Relaxed structures from a DFT study of Si at the Σ17 (530)[001] symmetric tilt grain boundary in bcc W

They can include metastable forms and reference structures, such as a clean host or a free molecule. Learned potentials proposed many of the starting structures, and made any amorphous part.

A periodic cell (1 Si and 143 W atoms), relaxed in r2SCAN with the first 24 atoms held:
144
Lattice="9.507 0 0 4.7535 9.2391 0 0 0 26.6667" pbc="T T T"
W 2.265 0.269 0.547
W 5.434 0.269 0.547
W 8.603 0.269 0.547
W 3.806 2.503 0.747
W 6.975 2.503 0.747
W 10.144 2.503 0.747
W 4.998 4.759 1.617
W 8.167 4.759 1.617
W 11.336 4.759 1.617
W 6.641 6.931 1.965
W 9.81 6.931 1.965
W 12.979 6.931 1.965
W 2.679 2.311 24.702
W 5.848 2.311 24.702
W 9.017 2.311 24.702
W 1.037 0.139 25.05
W 4.206 0.139 25.05
W 7.375 0.139 25.05
W 4.599 7.122 25.92
W 7.768 7.122 25.92
W 10.937 7.122 25.92
W 3.057 4.889 26.119
W 6.226 4.889 26.119
W 9.395 4.889 26.119
W 5.221 9.086 2.657
W 8.39 9.084 2.656
W 11.56 9.086 2.656
W 2.029 2.046 3.104
W 5.198 2.046 3.105
W 8.368 2.047 3.105
W 3.534 4.189 3.699
W 6.705 4.187 3.698
W 9.873 4.188 3.7
W 5.126 6.387 4.225
W 8.294 6.386 4.228
W 11.463 6.386 4.226
W 6.741 8.548 4.782
W 9.91 8.547 4.782
W 13.079 8.547 4.783
W 3.571 1.485 5.308
W 6.74 1.484 5.311
W 9.908 1.485 5.312
W 1.97 3.649 5.868
W 5.141 3.652 5.868
W 8.311 3.65 5.87
W 3.554 5.827 6.389
W 6.728 5.827 6.384
W 9.894 5.829 6.39
W 5.152 7.992 6.963
W 8.323 7.994 6.962
W 11.49 7.991 6.964
W 1.981 0.937 7.488
W 5.151 0.932 7.481
W 8.32 0.933 7.484
W 3.551 3.091 8.028
W 6.723 3.096 8.038
W 9.886 3.099 8.043
W 5.134 5.275 8.566
W 8.306 5.276 8.572
W 11.464 5.269 8.571
W 6.753 7.429 9.12
W 9.929 7.429 9.13
W 13.09 7.43 9.13
W 0.426 0.398 9.64
W 3.594 0.395 9.639
W 6.768 0.394 9.646
W 5.091 2.531 10.247
W 1.916 2.545 10.285
W 8.263 2.547 10.256
W 3.484 4.71 10.646
W 6.641 4.729 10.673
W 9.828 4.739 10.733
W 5.257 6.899 11.396
W 8.41 6.9 11.384
W 11.595 6.873 11.413
W 6.897 9.073 11.714
W 10.068 9.072 11.709
W 13.231 9.081 11.714
W 6.447 2.091 12.637
W 3.266 2.105 12.666
W 9.603 2.105 12.68
Si 11.147 4.26 12.76
W 4.805 4.371 12.774
W 7.974 4.355 12.793
W 5.685 8.971 13.882
W 8.85 8.964 13.878
W 12.021 8.952 13.885
W 10.511 6.722 14.088
W 7.328 6.762 14.126
W 4.191 6.765 14.156
W 2.866 4.533 14.856
W 6.068 4.518 14.926
W 9.227 4.493 14.947
W 1.253 2.333 15.289
W 7.584 2.335 15.294
W 4.412 2.358 15.281
W 2.699 0.182 15.973
W 5.862 0.184 15.962
W 9.033 0.186 15.974
W 5.889 7.212 16.442
W 9.061 7.212 16.424
W 12.22 7.213 16.438
W 4.36 5.064 17.002
W 7.539 5.065 17.014
W 10.714 5.058 17.005
W 2.785 2.876 17.535
W 5.947 2.872 17.539
W 9.115 2.867 17.552
W 1.17 0.708 18.098
W 4.34 0.706 18.096
W 7.506 0.705 18.099
W 4.339 7.764 18.625
W 7.51 7.763 18.625
W 10.678 7.761 18.623
W 5.936 5.595 19.185
W 9.111 5.595 19.181
W 12.277 5.594 19.181
W 4.356 3.417 19.703
W 7.526 3.417 19.704
W 10.697 3.416 19.704
W 2.758 1.245 20.274
W 5.926 1.243 20.276
W 9.096 1.244 20.278
W 5.93 8.303 20.8
W 9.099 8.303 20.799
W 12.267 8.302 20.799
W 4.36 6.134 21.355
W 7.528 6.134 21.357
W 10.698 6.134 21.356
W 2.777 3.954 21.884
W 5.946 3.953 21.885
W 9.115 3.955 21.884
W 1.164 1.79 22.441
W 4.332 1.79 22.441
W 7.502 1.79 22.44
W 7.496 8.828 22.964
W 10.665 8.827 22.965
W 13.834 8.827 22.964
W 5.992 6.681 23.561
W 9.16 6.681 23.562
W 12.33 6.681 23.562
W 4.432 4.479 24.009
W 7.601 4.478 24.01
W 10.77 4.478 24.01

A periodic cell (1 Si and 144 W atoms), relaxed in r2SCAN with the first 24 atoms held:
145
Lattice="9.507 0 0 4.7535 9.2391 0 0 0 26.6667" pbc="T T T"
W 2.265 0.269 0.547
W 5.434 0.269 0.547
W 8.603 0.269 0.547
W 3.806 2.503 0.747
W 6.975 2.503 0.747
W 10.144 2.503 0.747
W 4.998 4.759 1.617
W 8.167 4.759 1.617
W 11.336 4.759 1.617
W 6.641 6.931 1.965
W 9.81 6.931 1.965
W 12.979 6.931 1.965
W 2.679 2.311 24.702
W 5.848 2.311 24.702
W 9.017 2.311 24.702
W 1.037 0.139 25.05
W 4.206 0.139 25.05
W 7.375 0.139 25.05
W 4.599 7.122 25.92
W 7.768 7.122 25.92
W 10.937 7.122 25.92
W 3.057 4.889 26.119
W 6.226 4.889 26.119
W 9.395 4.889 26.119
W 5.208 9.076 2.641
W 8.377 9.077 2.642
W 11.545 9.076 2.642
W 2.011 2.04 3.086
W 5.18 2.039 3.086
W 8.35 2.039 3.085
W 3.512 4.177 3.681
W 6.68 4.177 3.679
W 9.85 4.177 3.68
W 5.092 6.377 4.201
W 8.264 6.377 4.203
W 11.434 6.377 4.205
W 6.709 8.539 4.755
W 9.881 8.539 4.757
W 13.046 8.539 4.757
W 3.533 1.475 5.281
W 6.702 1.474 5.281
W 9.87 1.476 5.28
W 1.93 3.636 5.839
W 5.099 3.635 5.838
W 8.268 3.632 5.833
W 6.676 5.81 6.345
W 9.849 5.812 6.35
W 3.508 5.812 6.353
W 5.089 7.985 6.914
W 8.266 7.986 6.909
W 11.442 7.981 6.924
W 1.923 0.922 7.445
W 5.095 0.918 7.448
W 8.264 0.917 7.449
W 3.49 3.083 8.002
W 6.66 3.077 8.001
W 9.831 3.081 8.001
W 5.059 5.25 8.528
W 8.228 5.243 8.494
W 11.405 5.251 8.527
W 6.645 7.421 9.02
W 9.857 7.411 9.046
W 13.019 7.407 9.087
W 0.35 0.386 9.611
W 3.519 0.394 9.584
W 6.695 0.379 9.607
W 1.862 2.51 10.22
W 5.02 2.507 10.23
W 8.195 2.501 10.213
W 6.55 4.684 10.641
W 9.729 4.679 10.634
W 3.399 4.698 10.662
W 8.158 6.913 11.072
W 11.463 6.869 11.293
W 5.165 6.854 11.36
W 9.979 9.045 11.651
W 13.157 9.023 11.681
W 6.798 9.079 11.664
W 6.392 2.024 12.612
W 9.579 2.034 12.631
W 3.246 2.055 12.695
W 7.905 4.202 12.776
W 11.138 4.227 12.787
W 4.777 4.357 12.787
Si 9.498 6.116 12.809
W 5.79 8.933 13.922
W 8.971 8.937 13.92
W 12.144 8.999 13.945
W 4.318 6.743 14.228
W 7.511 6.754 14.316
W 10.873 6.784 14.555
W 2.974 4.524 14.942
W 6.119 4.529 14.933
W 9.298 4.529 14.937
W 4.484 2.342 15.317
W 1.312 2.35 15.328
W 7.647 2.351 15.334
W 2.788 0.218 15.99
W 5.957 0.226 16.032
W 9.13 0.221 16.006
W 5.977 7.233 16.503
W 9.14 7.242 16.541
W 12.363 7.248 16.582
W 4.445 5.067 17.059
W 7.606 5.07 17.056
W 10.781 5.061 17.089
W 2.844 2.892 17.573
W 6.015 2.894 17.579
W 9.183 2.897 17.573
W 1.238 0.727 18.135
W 4.401 0.726 18.138
W 7.577 0.731 18.142
W 4.416 7.787 18.689
W 7.566 7.784 18.674
W 10.742 7.786 18.691
W 5.999 5.605 19.228
W 9.164 5.607 19.229
W 12.336 5.603 19.238
W 4.407 3.427 19.739
W 7.577 3.428 19.739
W 10.745 3.424 19.744
W 2.804 1.261 20.305
W 5.973 1.259 20.308
W 9.145 1.262 20.307
W 5.973 8.315 20.834
W 9.137 8.315 20.834
W 12.31 8.317 20.836
W 4.401 6.142 21.394
W 7.567 6.142 21.389
W 10.736 6.142 21.391
W 2.81 3.961 21.912
W 5.979 3.962 21.91
W 9.148 3.963 21.911
W 1.189 1.797 22.461
W 4.359 1.797 22.46
W 7.528 1.798 22.462
W 7.517 8.833 22.979
W 10.684 8.832 22.98
W 13.854 8.832 22.981
W 6.016 6.685 23.581
W 9.185 6.685 23.582
W 12.354 6.686 23.584
W 4.45 4.479 24.027
W 7.618 4.479 24.026
W 10.787 4.48 24.026

A periodic cell (1 Si and 143 W atoms), relaxed in r2SCAN with the first 24 atoms held:
144
Lattice="9.507 0 0 4.7535 9.2391 0 0 0 26.6667" pbc="T T T"
W 2.265 0.269 0.547
W 5.434 0.269 0.547
W 8.603 0.269 0.547
W 3.806 2.503 0.747
W 6.975 2.503 0.747
W 10.144 2.503 0.747
W 4.998 4.759 1.617
W 8.167 4.759 1.617
W 11.336 4.759 1.617
W 6.641 6.931 1.965
W 9.81 6.931 1.965
W 12.979 6.931 1.965
W 2.679 2.311 24.702
W 5.848 2.311 24.702
W 9.017 2.311 24.702
W 1.037 0.139 25.05
W 4.206 0.139 25.05
W 7.375 0.139 25.05
W 4.599 7.122 25.92
W 7.768 7.122 25.92
W 10.937 7.122 25.92
W 3.057 4.889 26.119
W 6.226 4.889 26.119
W 9.395 4.889 26.119
W 5.211 9.08 2.654
W 8.381 9.083 2.658
W 11.549 9.082 2.658
W 2.017 2.043 3.104
W 5.187 2.044 3.106
W 8.357 2.044 3.104
W 3.523 4.184 3.699
W 6.692 4.184 3.698
W 9.861 4.188 3.699
W 5.107 6.38 4.228
W 8.277 6.38 4.226
W 11.446 6.381 4.232
W 6.722 8.541 4.783
W 9.892 8.539 4.781
W 13.058 8.542 4.785
W 3.548 1.481 5.31
W 6.717 1.48 5.31
W 9.885 1.48 5.303
W 1.946 3.642 5.871
W 5.115 3.642 5.874
W 8.285 3.641 5.873
W 3.528 5.82 6.39
W 6.696 5.816 6.385
W 9.867 5.827 6.398
W 5.118 7.981 6.96
W 8.291 7.979 6.952
W 11.46 7.985 6.966
W 1.943 0.927 7.472
W 5.12 0.921 7.477
W 8.287 0.923 7.484
W 3.515 3.094 8.044
W 6.684 3.083 8.043
W 9.855 3.087 8.037
W 5.088 5.26 8.576
W 8.265 5.262 8.57
W 11.43 5.269 8.573
W 6.713 7.403 9.111
W 13.05 7.417 9.136
W 9.884 7.441 9.16
W 0.39 0.388 9.622
W 3.528 0.387 9.58
W 6.725 0.388 9.655
W 1.871 2.53 10.278
W 5.033 2.495 10.275
W 8.216 2.511 10.28
W 3.416 4.743 10.703
W 6.592 4.697 10.677
W 9.765 4.706 10.688
W 5.237 6.883 11.389
W 8.409 6.882 11.412
W 11.504 6.958 11.417
Si 9.9 9.158 11.523
W 6.884 9.057 11.68
W 13.243 9.05 11.695
W 9.505 2.099 12.745
W 3.141 2.087 12.752
W 4.82 4.304 12.781
W 7.945 4.322 12.783
W 11.127 4.35 12.801
W 6.273 1.957 12.888
W 9.031 8.9 13.776
W 12.139 8.929 13.886
W 5.755 8.962 13.872
W 7.414 6.774 14.121
W 4.25 6.731 14.152
W 10.607 6.704 14.226
W 2.927 4.523 14.933
W 6.092 4.545 14.93
W 9.244 4.522 14.929
W 4.467 2.348 15.287
W 1.293 2.351 15.303
W 7.622 2.358 15.304
W 2.778 0.201 15.893
W 5.923 0.201 15.931
W 9.092 0.2 15.953
W 5.944 7.239 16.436
W 9.105 7.238 16.436
W 12.279 7.225 16.457
W 4.408 5.073 17.023
W 7.573 5.078 17.021
W 10.74 5.071 17.03
W 2.816 2.878 17.539
W 5.983 2.88 17.543
W 9.155 2.88 17.544
W 1.216 0.72 18.085
W 4.378 0.717 18.077
W 7.544 0.718 18.09
W 4.382 7.779 18.622
W 7.55 7.784 18.615
W 10.716 7.779 18.622
W 5.974 5.606 19.19
W 9.141 5.606 19.188
W 12.312 5.604 19.191
W 4.386 3.423 19.708
W 7.556 3.424 19.709
W 10.726 3.423 19.711
W 2.789 1.251 20.27
W 5.956 1.252 20.273
W 9.127 1.251 20.272
W 5.956 8.312 20.797
W 9.123 8.312 20.796
W 12.293 8.312 20.798
W 4.382 6.143 21.358
W 7.551 6.144 21.357
W 10.72 6.143 21.358
W 2.797 3.959 21.888
W 5.965 3.96 21.887
W 9.134 3.959 21.886
W 1.179 1.794 22.442
W 4.348 1.794 22.441
W 7.517 1.794 22.442
W 7.508 8.833 22.962
W 10.677 8.833 22.962
W 13.846 8.832 22.963
W 6.004 6.686 23.562
W 9.173 6.685 23.562
W 12.342 6.686 23.563
W 4.441 4.482 24.011
W 7.61 4.482 24.01
W 10.779 4.482 24.01

A periodic cell (1 Si and 144 W atoms), relaxed in r2SCAN with the first 24 atoms held:
145
Lattice="9.507 0 0 4.7535 9.2391 0 0 0 26.6667" pbc="T T T"
W 2.265 0.269 0.547
W 5.434 0.269 0.547
W 8.603 0.269 0.547
W 3.806 2.503 0.747
W 6.975 2.503 0.747
W 10.144 2.503 0.747
W 4.998 4.759 1.617
W 8.167 4.759 1.617
W 11.336 4.759 1.617
W 6.641 6.931 1.965
W 9.81 6.931 1.965
W 12.979 6.931 1.965
W 2.679 2.311 24.702
W 5.848 2.311 24.702
W 9.017 2.311 24.702
W 1.037 0.139 25.05
W 4.206 0.139 25.05
W 7.375 0.139 25.05
W 4.599 7.122 25.92
W 7.768 7.122 25.92
W 10.937 7.122 25.92
W 3.057 4.889 26.119
W 6.226 4.889 26.119
W 9.395 4.889 26.119
W 5.234 9.073 2.642
W 8.404 9.072 2.64
W 11.574 9.072 2.642
W 2.048 2.033 3.087
W 5.221 2.033 3.086
W 8.386 2.032 3.087
W 3.554 4.168 3.682
W 6.724 4.168 3.683
W 9.889 4.168 3.682
W 5.154 6.368 4.208
W 8.322 6.367 4.208
W 11.492 6.368 4.21
W 6.771 8.518 4.755
W 9.943 8.523 4.761
W 13.11 8.525 4.765
W 3.61 1.454 5.276
W 6.778 1.455 5.284
W 9.943 1.456 5.282
W 2.012 3.62 5.832
W 5.189 3.62 5.834
W 8.347 3.616 5.842
W 3.6 5.797 6.357
W 6.768 5.791 6.359
W 9.937 5.795 6.356
W 5.201 7.954 6.932
W 8.373 7.954 6.929
W 11.546 7.96 6.937
W 2.044 0.88 7.419
W 5.217 0.891 7.45
W 8.376 0.892 7.466
W 6.783 3.039 8.016
W 3.63 3.054 7.957
W 9.934 3.053 7.982
W 5.19 5.234 8.526
W 8.353 5.234 8.526
W 11.53 5.243 8.51
W 6.817 7.37 9.086
W 9.995 7.383 9.089
W 13.152 7.376 9.114
W 0.52 0.324 9.586
W 3.692 0.325 9.585
W 6.845 0.341 9.631
W 2.084 2.504 10.037
W 5.154 2.475 10.234
W 8.357 2.483 10.293
W 6.672 4.636 10.633
W 3.522 4.664 10.607
W 9.857 4.706 10.597
W 8.497 6.815 11.346
W 5.317 6.825 11.367
W 11.665 6.799 11.44
W 7.054 8.928 11.701
W 10.135 8.999 11.705
W 13.316 9.01 11.702
Si 0.868 1.651 11.91
W 3.377 2.135 12.634
W 10.911 4.027 12.772
W 4.741 4.438 12.789
W 7.932 4.492 12.814
W 6.146 2.073 12.884
W 8.775 2.045 13.528
W 11.982 8.947 13.876
W 5.662 9.012 13.869
W 8.866 8.983 13.88
W 10.472 6.736 14.157
W 4.147 6.832 14.182
W 7.307 6.807 14.212
W 2.77 4.576 14.864
W 5.955 4.609 14.979
W 9.112 4.58 15.015
W 4.322 2.406 15.319
W 10.66 2.394 15.441
W 7.381 2.413 15.553
W 2.638 0.236 15.969
W 5.798 0.22 15.985
W 8.961 0.232 16.009
W 5.824 7.289 16.476
W 8.996 7.268 16.468
W 12.163 7.269 16.466
W 4.278 5.122 17.033
W 7.457 5.126 17.084
W 10.647 5.116 17.058
W 2.716 2.923 17.572
W 5.85 2.927 17.625
W 9.052 2.922 17.626
W 1.111 0.745 18.135
W 4.273 0.744 18.13
W 7.442 0.738 18.155
W 4.285 7.806 18.66
W 7.453 7.812 18.654
W 10.624 7.804 18.654
W 5.88 5.641 19.22
W 9.059 5.636 19.222
W 12.226 5.636 19.216
W 4.301 3.454 19.743
W 10.653 3.452 19.747
W 7.473 3.454 19.758
W 2.716 1.275 20.303
W 5.881 1.271 20.313
W 9.054 1.273 20.309
W 5.891 8.331 20.827
W 9.059 8.331 20.826
W 12.228 8.329 20.831
W 4.324 6.159 21.383
W 7.494 6.162 21.383
W 10.664 6.16 21.381
W 2.748 3.978 21.909
W 5.917 3.978 21.907
W 9.089 3.977 21.908
W 1.137 1.807 22.464
W 4.303 1.809 22.464
W 7.473 1.807 22.465
W 7.474 8.841 22.978
W 10.642 8.839 22.979
W 13.812 8.841 22.979
W 5.976 6.692 23.579
W 9.144 6.691 23.579
W 12.314 6.692 23.581
W 4.422 4.485 24.023
W 7.591 4.484 24.022
W 10.76 4.484 24.021

A periodic cell (1 Si and 143 W atoms), relaxed in r2SCAN with the first 24 atoms held:
144
Lattice="9.507 0 0 4.7535 9.2391 0 0 0 26.6667" pbc="T T T"
W 2.265 0.269 0.547
W 5.434 0.269 0.547
W 8.603 0.269 0.547
W 3.806 2.503 0.747
W 6.975 2.503 0.747
W 10.144 2.503 0.747
W 4.998 4.759 1.617
W 8.167 4.759 1.617
W 11.336 4.759 1.617
W 6.641 6.931 1.965
W 9.81 6.931 1.965
W 12.979 6.931 1.965
W 2.679 2.311 24.702
W 5.848 2.311 24.702
W 9.017 2.311 24.702
W 1.037 0.139 25.05
W 4.206 0.139 25.05
W 7.375 0.139 25.05
W 4.599 7.122 25.92
W 7.768 7.122 25.92
W 10.937 7.122 25.92
W 3.057 4.889 26.119
W 6.226 4.889 26.119
W 9.395 4.889 26.119
W 5.223 9.078 2.657
W 8.392 9.075 2.656
W 11.561 9.077 2.658
W 2.032 2.032 3.106
W 5.202 2.033 3.108
W 8.371 2.033 3.108
W 3.54 4.168 3.696
W 6.711 4.17 3.699
W 9.879 4.168 3.696
W 5.134 6.368 4.222
W 8.301 6.366 4.227
W 11.47 6.368 4.225
W 6.749 8.521 4.785
W 9.916 8.522 4.784
W 13.086 8.524 4.786
W 3.582 1.454 5.308
W 6.751 1.458 5.315
W 9.918 1.462 5.323
W 1.979 3.612 5.861
W 5.151 3.613 5.867
W 8.318 3.617 5.868
W 3.574 5.796 6.369
W 6.735 5.792 6.382
W 9.904 5.794 6.376
W 5.167 7.956 6.964
W 8.333 7.955 6.964
W 11.505 7.962 6.963
W 1.995 0.886 7.487
W 5.169 0.881 7.493
W 8.336 0.895 7.491
W 3.568 3.04 8.018
W 6.739 3.046 8.044
W 9.9 3.067 8.073
W 5.149 5.232 8.546
W 11.518 5.239 8.507
W 8.31 5.234 8.554
W 9.962 7.345 9.149
W 6.78 7.366 9.142
W 13.117 7.382 9.128
W 0.456 0.334 9.644
W 3.621 0.326 9.637
W 6.797 0.364 9.651
W 1.91 2.472 10.284
W 5.066 2.475 10.261
W 8.28 2.506 10.305
Si 9.893 4.721 10.441
W 6.603 4.641 10.647
W 3.443 4.658 10.629
W 5.319 6.842 11.434
W 11.661 6.828 11.443
W 8.55 6.739 11.469
W 6.954 9.016 11.714
W 10.094 9.005 11.715
W 13.272 9.014 11.702
W 3.155 2.112 12.718
W 6.312 2.066 12.712
W 10.831 4.317 12.656
W 4.701 4.334 12.768
W 7.846 4.34 12.787
W 9.402 1.973 13.012
W 5.742 8.941 13.88
W 8.884 8.992 13.888
W 12.059 8.97 13.87
W 4.189 6.787 14.173
W 7.374 6.792 14.198
W 10.529 6.791 14.177
W 2.798 4.584 14.82
W 6.003 4.581 14.906
W 9.166 4.593 14.918
W 4.375 2.408 15.286
W 7.555 2.4 15.309
W 10.733 2.405 15.307
W 5.861 0.247 15.949
W 9.034 0.248 15.948
W 2.695 0.242 15.967
W 12.215 7.273 16.446
W 5.872 7.266 16.455
W 9.047 7.275 16.457
W 4.324 5.111 16.993
W 7.506 5.109 17.019
W 10.681 5.111 17.002
W 2.754 2.929 17.532
W 5.918 2.923 17.538
W 9.091 2.924 17.542
W 1.152 0.753 18.096
W 4.324 0.754 18.097
W 7.491 0.755 18.093
W 4.324 7.808 18.623
W 7.495 7.807 18.63
W 10.666 7.809 18.624
W 5.918 5.632 19.183
W 9.093 5.634 19.187
W 12.261 5.633 19.182
W 4.341 3.452 19.702
W 7.509 3.453 19.707
W 10.681 3.452 19.706
W 2.746 1.278 20.275
W 5.916 1.278 20.275
W 9.084 1.278 20.274
W 5.917 8.334 20.801
W 9.087 8.334 20.801
W 12.255 8.334 20.801
W 4.349 6.161 21.355
W 7.518 6.161 21.358
W 10.688 6.161 21.355
W 2.769 3.978 21.884
W 5.937 3.978 21.884
W 9.107 3.977 21.884
W 1.155 1.809 22.443
W 4.324 1.81 22.444
W 7.493 1.809 22.443
W 7.489 8.845 22.962
W 10.658 8.845 22.962
W 13.827 8.845 22.962
W 5.987 6.693 23.562
W 9.156 6.693 23.561
W 12.325 6.694 23.563
W 4.429 4.489 24.008
W 7.598 4.488 24.008
W 10.767 4.489 24.008

A periodic cell (1 Si and 143 W atoms), relaxed in r2SCAN with the first 24 atoms held:
144
Lattice="9.507 0 0 4.7535 9.2391 0 0 0 26.6667" pbc="T T T"
W 2.265 0.269 0.547
W 5.434 0.269 0.547
W 8.603 0.269 0.547
W 3.806 2.503 0.747
W 6.975 2.503 0.747
W 10.144 2.503 0.747
W 4.998 4.759 1.617
W 8.167 4.759 1.617
W 11.336 4.759 1.617
W 6.641 6.931 1.965
W 9.81 6.931 1.965
W 12.979 6.931 1.965
W 2.679 2.311 24.702
W 5.848 2.311 24.702
W 9.017 2.311 24.702
W 1.037 0.139 25.05
W 4.206 0.139 25.05
W 7.375 0.139 25.05
W 4.599 7.122 25.92
W 7.768 7.122 25.92
W 10.937 7.122 25.92
W 3.057 4.889 26.119
W 6.226 4.889 26.119
W 9.395 4.889 26.119
W 5.227 9.091 2.653
W 8.396 9.091 2.654
W 11.565 9.092 2.655
W 2.038 2.053 3.1
W 5.207 2.053 3.101
W 8.375 2.052 3.101
W 3.542 4.198 3.697
W 6.711 4.196 3.697
W 9.879 4.196 3.697
W 5.136 6.398 4.223
W 8.304 6.396 4.221
W 11.474 6.398 4.221
W 6.753 8.558 4.775
W 9.922 8.559 4.777
W 13.09 8.56 4.778
W 3.585 1.5 5.303
W 6.752 1.501 5.307
W 9.92 1.497 5.303
W 1.987 3.667 5.859
W 5.156 3.668 5.86
W 8.322 3.667 5.862
W 3.573 5.848 6.385
W 6.739 5.845 6.382
W 9.908 5.846 6.38
W 5.168 8.014 6.958
W 8.34 8.01 6.953
W 11.509 8.015 6.958
W 2.006 0.95 7.461
W 5.175 0.952 7.477
W 8.338 0.955 7.478
W 3.58 3.124 8.021
W 6.741 3.125 8.037
W 9.909 3.118 8.02
W 5.159 5.303 8.568
W 8.318 5.3 8.562
W 11.495 5.308 8.553
W 6.772 7.456 9.112
W 9.941 7.454 9.123
W 13.107 7.473 9.13
W 0.456 0.423 9.622
W 3.623 0.413 9.626
W 6.783 0.426 9.653
W 1.981 2.572 10.182
W 5.123 2.574 10.234
W 8.302 2.551 10.259
W 9.841 4.756 10.648
W 3.505 4.779 10.672
W 6.683 4.778 10.717
W 5.229 6.95 11.366
W 8.415 6.915 11.387
W 11.589 6.927 11.387
W 6.918 9.071 11.705
W 10.056 9.09 11.731
W 13.262 9.182 11.754
Si 9.999 2.02 12.386
W 3.354 2.118 12.524
W 6.502 2.12 12.572
W 8.095 4.263 12.801
W 4.869 4.358 12.78
W 11.175 4.364 12.765
W 5.561 9.076 13.847
W 11.94 8.95 13.878
W 8.782 8.95 13.883
W 7.254 6.709 14.013
W 10.453 6.741 14.115
W 4.118 6.753 14.084
W 2.886 4.481 14.932
W 6.062 4.475 14.955
W 9.225 4.52 14.996
W 1.211 2.296 15.274
W 4.406 2.306 15.28
W 7.555 2.305 15.33
W 2.646 0.146 15.971
W 5.821 0.147 15.987
W 8.979 0.147 15.995
W 5.851 7.194 16.402
W 9.022 7.191 16.441
W 12.194 7.183 16.439
W 4.351 5.04 17.021
W 7.519 5.048 17.039
W 10.699 5.044 17.038
W 2.758 2.84 17.537
W 5.929 2.84 17.552
W 9.099 2.841 17.556
W 1.144 0.681 18.1
W 4.31 0.681 18.103
W 7.479 0.675 18.117
W 4.322 7.739 18.633
W 7.484 7.743 18.631
W 10.656 7.74 18.637
W 5.919 5.575 19.189
W 9.09 5.575 19.196
W 12.263 5.572 19.194
W 4.34 3.394 19.71
W 7.508 3.394 19.713
W 10.678 3.393 19.71
W 2.743 1.226 20.281
W 5.91 1.226 20.287
W 9.081 1.226 20.285
W 5.916 8.286 20.803
W 9.084 8.287 20.804
W 12.255 8.285 20.808
W 4.347 6.119 21.362
W 7.516 6.12 21.363
W 10.686 6.119 21.363
W 2.768 3.94 21.889
W 5.937 3.942 21.888
W 9.106 3.94 21.89
W 1.156 1.778 22.444
W 4.323 1.779 22.443
W 7.493 1.778 22.444
W 7.489 8.818 22.969
W 10.658 8.817 22.97
W 13.827 8.817 22.969
W 5.986 6.674 23.566
W 9.154 6.674 23.565
W 12.323 6.673 23.566
W 4.427 4.471 24.012
W 7.595 4.471 24.012
W 10.764 4.471 24.012

A slab (1 Si and 144 W atoms), relaxed in r2SCAN with the first 24 atoms held:
145
Lattice="9.507 0 0 4.7535 9.2391 0 0 0 38.44" pbc="T T F"
W 2.661 2.336 17.251
W 5.83 2.336 17.251
W 8.999 2.336 17.251
W 1.019 0.169 17.602
W 4.188 0.169 17.602
W 7.357 0.169 17.602
W 4.591 7.15 18.475
W 7.76 7.15 18.475
W 10.929 7.15 18.475
W 3.037 4.914 18.672
W 6.206 4.914 18.672
W 9.375 4.914 18.672
W 2.245 0.295 19.765
W 5.414 0.295 19.765
W 8.583 0.295 19.765
W 3.799 2.53 19.961
W 6.968 2.53 19.961
W 10.137 2.53 19.961
W 4.98 4.788 20.835
W 8.149 4.788 20.835
W 11.318 4.788 20.835
W 6.623 6.956 21.186
W 9.792 6.956 21.186
W 12.961 6.956 21.186
W 5.917 8.728 6.494
W 9.086 8.727 6.493
W 12.254 8.727 6.493
W 4.33 6.713 6.923
W 7.499 6.713 6.923
W 10.668 6.713 6.923
W 2.744 4.536 7.466
W 5.913 4.536 7.465
W 9.082 4.536 7.466
W 4.328 2.368 7.945
W 7.497 2.368 7.946
W 10.666 2.368 7.946
W 2.745 0.178 8.449
W 5.914 0.178 8.449
W 9.083 0.178 8.449
W 5.918 7.214 9.056
W 9.087 7.214 9.056
W 12.256 7.214 9.056
W 4.333 5.045 9.565
W 7.502 5.045 9.565
W 10.671 5.045 9.565
W 2.749 2.864 10.089
W 5.918 2.864 10.089
W 9.087 2.864 10.089
W 1.16 0.7 10.65
W 4.329 0.7 10.65
W 7.498 0.7 10.65
W 4.333 7.774 11.204
W 7.502 7.774 11.204
W 10.671 7.774 11.204
W 5.92 5.593 11.752
W 9.089 5.593 11.752
W 12.258 5.592 11.752
W 4.335 3.422 12.267
W 7.504 3.422 12.267
W 10.673 3.422 12.267
W 2.748 1.258 12.831
W 5.917 1.258 12.831
W 9.086 1.258 12.831
W 5.918 8.315 13.364
W 9.087 8.315 13.364
W 12.256 8.315 13.364
W 4.341 6.147 13.919
W 7.511 6.147 13.919
W 10.679 6.147 13.919
W 2.758 3.967 14.444
W 5.927 3.967 14.444
W 9.096 3.967 14.444
W 1.144 1.806 14.996
W 4.313 1.806 14.996
W 7.482 1.806 14.996
W 7.479 8.846 15.523
W 10.648 8.846 15.523
W 13.817 8.846 15.523
W 5.979 6.7 16.122
W 9.148 6.7 16.122
W 12.317 6.7 16.122
W 4.413 4.497 16.567
W 7.582 4.497 16.567
W 10.751 4.497 16.567
W 5.206 9.117 21.87
W 8.374 9.117 21.87
W 11.544 9.117 21.87
W 2.018 2.08 22.314
W 5.187 2.08 22.316
W 8.356 2.081 22.315
W 3.517 4.225 22.913
W 6.686 4.225 22.914
W 9.855 4.226 22.914
W 5.106 6.425 23.44
W 8.275 6.424 23.44
W 11.443 6.424 23.44
W 6.721 8.588 23.993
W 9.888 8.586 23.994
W 13.057 8.588 23.993
W 3.55 1.527 24.52
W 6.718 1.527 24.52
W 9.888 1.528 24.518
W 1.957 3.694 25.073
W 5.126 3.692 25.072
W 8.294 3.695 25.073
W 3.539 5.875 25.602
W 6.709 5.876 25.602
W 9.878 5.876 25.606
W 5.127 8.048 26.163
W 8.297 8.043 26.169
W 11.465 8.044 26.169
W 1.961 0.976 26.69
W 5.128 0.968 26.691
W 8.295 0.976 26.69
W 3.542 3.15 27.239
W 6.708 3.15 27.238
W 9.879 3.155 27.234
W 5.122 5.314 27.773
W 8.283 5.327 27.786
W 11.468 5.326 27.784
W 6.699 7.487 28.33
W 9.879 7.481 28.347
W 13.059 7.485 28.33
W 0.374 0.442 28.876
W 3.543 0.414 28.888
W 6.709 0.414 28.887
W 1.965 2.6 29.393
W 5.125 2.574 29.389
W 8.284 2.599 29.393
W 9.876 4.784 29.947
W 3.55 4.79 29.985
W 6.694 4.789 29.984
W 5.121 6.999 30.444
W 8.231 6.973 30.516
W 11.517 6.971 30.514
W 9.872 9.117 31.032
W 6.696 9.172 30.98
W 13.05 9.173 30.974
W 3.547 2.076 31.515
W 6.695 2.079 31.516
W 9.875 2.115 31.513
W 5.122 4.067 31.973
W 8.3 4.199 31.962
W 11.455 4.203 31.963
Si 9.875 6.22 32.289
